Computed values

Formula, Symmetry, Theory, Result, experimental value
WFeMg2O6, "P1, triclinic", r2SCAN+U, largest atomic moment 3.87 μB; magnetisation 0.43 T; lead of parallel spins over the best other order -14.6 meV per magnetic atom, -
FeN3O3Cl, P63mc, r2SCAN+rVV10, lattice energy 94.0 kJ/mol, -
double perovskite TaInBa2O6, -, an optimally tuned hybrid (PBE-based), tuned share of exact exchange at short range 23.7 %; spread of the Wannier function that it's tuned on 1.39 Å², -
SiC, "Pbca, orthorhombic", DFT (PBE), density 3.04 g/cm³; energy above competing phases 87 meV/atom; cohesive energy 6.33 eV/atom, "SiC (6H, P63mc): density 3.211 g/cm³ (293 K); SiC (zincblende, F-43m): cohesive energy 6.15 eV per atom"